## V2AuCu (No. 99)
GGA-PBEsol results
bulk elastic modulus: 191 GPa